Calculations on 1T-vanadium diselenide ((0001) biaxial strain, ε = -0.8%) with DFT (LDA) (remark: doubtful; without LO-TO splitting) yield an ω_max(Γ) of 371 1/cm.
With DFT-HSE06, we obtain for Ta2CrFe [P4/mmm] (remark: doubtful; without LO-TO splitting) an ω_max(Γ) of 279 1/cm.